When FrAsH(010) [C2/m] (8.6 Å slab) is calculated with r2SCAN meta-GGA (remark: doubtful: the gap is so narrow that the bands may be crossed or inverted), the computed band gap is 0.09 eV.

When ScCoFeGe₂(100) [I-4m2] (3.9 Å slab) is calculated with HISS, the computed band gap is 0.00 eV.

When Fe₆AlGa [Amm2] is calculated with v2-sregTM, the computed band gap is 0.00 eV.

When a sheet of WMo2O8 [P-3m1] (1 layer) is calculated with r2SCAN meta-GGA, the computed band gap is 0.00 eV.

When a (110) slab of Si₂C (disilicon carbide) [I4₁/amd] (5.7 Å slab) is calculated with HSE06 hybrid DFT, the computed band gap is 0.00 eV.

When MoCo₃Al₂(101) [P4/mmm] (10.5 Å slab) is calculated with r2SCAN meta-GGA, the computed band gap is 0.00 eV.

We ran DFT (PBEsol) on CaNi₂P₄(100) [Fddd] (3.8 Å slab) and found that its computed band gap is 0.00 eV.

When the (10-11) surface of SrAs2O6 [P63/mcm] (5.9 Å film) is calculated with DFT (PBEsol), the computed band gap is 3.07 eV.

When a thin film exposing the (11-20) face of NbRuCo (around 8 angstroms thick, outermost cobalt swapped out for aluminum) is calculated with optPBE-vdW, the computed band gap is 0.00 eV.

When V₅W₃Pd₄ [I4mm] is calculated with HSE06 hybrid DFT, the computed band gap is 0.00 eV.

When KNa₂VO₄(100) [I-42m] (5.7 Å slab) is calculated with HSE06 hybrid DFT, the computed band gap is 4.93 eV.

We ran HSE06@PBE on Sn₂PtS₆ [C2/m] and found that its computed band gap is 1.97 eV.

We ran TM on InAlSe₂ [P-1] and found that its computed band gap is 0.56 eV.

We ran GW (G₀W₀@r2SCAN) on TiNiGe half-Heusler and found that its computed band gap is 1.12 eV.

When Rb₂NaMnH₆ [P-3m1] is calculated with r2SCAN meta-GGA, the computed band gap is 0.63 eV.

When a thin film exposing the (110) face of MnNi₂Al₃ (around 8 angstroms thick, outermost aluminum swapped out for gallium) is calculated with PBEsol+DMFT, the computed band gap is 0.00 eV.